Calculated properties

BiSb3Se3Te3 (space group Pm), neutral Bi interstitial (Bi_i), 40 atoms per supercell by revPBE+D3(BJ) → calculated energy separation between the highest filled and lowest empty states 0.000 eV
TiSSe, neutral antisite S on the Se sublattice (SSe) in a sheet, 36 atoms per supercell by hybrid DFT (HSE06) → calculated energy separation between the highest filled and lowest empty states 0.019 eV
InGaSb2 (space group P3m1), neutral H interstitial, 36-atom cell by PBE+D3 → calculated energy separation between the highest filled and lowest empty states 0.000 eV
cubic Cu3N, P incorporated on the N sublattice (PN), sublattice concentration 1/8 by DFT (PBEsol) → calculated energy separation between the highest filled and lowest empty states 0.000 eV
SnSi5 (space group P3m1), Bi incorporated on the Sn sublattice (BiSn), sublattice concentration 1/4 by DFT (PBEsol) → calculated energy separation between the highest filled and lowest empty states 0.000 eV
Ga4Al2As5N (space group Pm), Ge substituting for Ga (site 2 of 4), 1 in 8 by DFT (PBE) → calculated energy separation between the highest filled and lowest empty states 0.000 eV
MoWTe4 (space group P-6m2), neutral Te vacancy (VTe) (next to 3 Mo), 24 atoms per supercell by DFT (LDA) → calculated energy separation between the highest filled and lowest empty states 0.132 eV
Hg2Cd4STe5 (space group P3m1), neutral antisite Hg on the Te sublattice (HgTe) (site 4 of 5), 36 atoms per supercell by WC → calculated energy separation between the highest filled and lowest empty states 0.000 eV
Sn3Si4Ge7 (space group R3m), C incorporated on the Ge sublattice (CGe) (site 2 of 7), with 4.76% carbon by hybrid DFT (HSE06) → calculated energy separation between the highest filled and lowest empty states 0.125 eV
PtHfSi (space group Pnma), Ag incorporated on the Pt sublattice (AgPt), sublattice concentration 1/8 by DFT (PBE) → calculated energy separation between the highest filled and lowest empty states 0.000 eV
SnGe (space group P3m1), Mn substituting for Sn, 1 in 18 by LAK (remark: doubtful: the moment doesn't fit the electron count, so bands are partly filled on this k-mesh) → calculated energy separation between the highest filled and lowest empty states 0.000 eV
PdCs2I6 (space group Fm-3m) by DFT (PBE) → calculated energy separation between the highest filled and lowest empty states 0.000 eV